First-principles data

| Crystal | Space group | Theory | Volume per atom [Å3/atom] |
|---|---|---|---|
| Al1 Ti9 Zn2 | P4/mmm, #123 | r²SCAN | 16.2 |
| Br2 O1 S1 | Pca2_1, #29 | r2SCAN+rVV10 | 25.9 |
| Cr1 O4 Sb1 | P2_1/c, #14 | r2SCAN+U | 10.9 |
| Cu3(SeO3)2F2 | C2/m | r2SCAN+rVV10 | 13.0 |
| RbAg7Br12 | Im-3 | r2SCAN+rVV10 | 26.8 |
| Br6 Ce1 In2 Rb1 | R3, #146 | r2SCAN+U | 41.1 |
| As2 Fe2 O9 Rb2 | Pnma, #62 | r2SCAN+U | 15.5 |
| Ag7Al3 | Pmm2 | r²SCAN | 16.8 |